Calculated properties

According to r²SCAN, the Σ3 (111)[11̄0] symmetric tilt CSL boundary in CsCl-type RuAl with Ru substituted by Ti (replacing ruthenium 1.2 Å from the grain-boundary plane, one solute atom for every 0.62 nm²) (remark: not checked against measurements) has an energy change on moving the solute from a substitutional site in bulk RuAl to the segregation site of -0.67 eV.

At the r²SCAN level, Co substituting for Ru at the metastable form of the coincidence interface of RuAl(110) with O-terminated α-quartz SiO2(0001) (solute substitution for Ru at a distance of 2.6 Å from the interface plane, one solute per 1.26 nm², 10:6 surface-cell coincidence, 0° rotation, strain on SiO₂ 1.1% and -1%) (remark: not checked against measurements; an idealized interface, with no sites tried inside the SiO2; the partner has distorted; the clean interface may be only metastable; the host has moments that may be an artifact; the interface was relaxed in a higher electronic state) shows an energy change on moving the solute from a substitutional site in bulk RuAl to the segregation site of -0.68 eV.

According to r²SCAN, Cl substituting for Al at the coincidence interface of RuAl(110) with N-terminated TiN(111) (substituting on the most open Al site, one solute atom per 1.64 nm², matched at 13:21 surface cells, rotated by 11.3°, TiN strained by 1.7% and -1.2%) (remark: not checked against measurements; an idealized interface, with no sites tried inside the TiN) has an energy change on moving the solute from a substitutional site in bulk RuAl to the segregation site of -0.36 eV.

According to r²SCAN, Cu substituting for Ru at the coincidence interface of RuAl(110) with Si-terminated 3C-SiC(111) (substituting for Ru 3.4 Å from the interface plane, one solute atom per 1.64 nm², matched at 13:20 surface cells, rotated by 16.1°, SiC strained by 0.8% and -1.3%) (remark: not checked against measurements; an idealized interface, with no sites tried inside the SiC; the host has moments that may be an artifact) has an energy change on moving the solute from a substitutional site in bulk RuAl to the segregation site of 0.01 eV.